Simulation summary

Q: What does HSE06 on r2SCAN geometries give for a Zn atom (neighbours O at 1.99, 2.00 and 2.03 Å; H at 1.73 Å; nearest metal Zn at 2.73 Å; 1.73 Å from the defect) at an O vacancy holding one H (charge +1; as H on metal; the missing O was bonded to 1 In, 1 Ga and 1 Zn; nearest metals In at 2.1 Å, Zn at 2.4 Å, Ga at 3.3 Å, In at 3.5 Å and Zn at 3.7 Å) in InGaZnO4 (amorphous, low density, 5.24 g/cm³) (remark: such values missed their lab check; a learned potential made the glass; includes a lasting rearrangement of the glass)?
A: The C_Q(⁶⁷Zn) is 14.4 MHz and the quadrupolar asymmetry parameter ηQ is 0.89.